First-principles data

Within r2SCAN on HSE06 geometries, Sn on In's site next to a vacancy of In in bixbyite In2O3 in Ia-3 (charge -1, spin 1/2, on the In site with 6 O at a mean 2.18 Å and the In site with 6 O at a mean 2.19 Å, about C1 symmetry, nucleus: In with 6 O at 2.12 to 2.23 Å, 4.7 Å from the atom with the most spin) (remark: this charge is never the stable one; the sign means little, as η is near 1) is found to have a ¹¹⁵In nuclear quadrupole coupling constant of -107 MHz.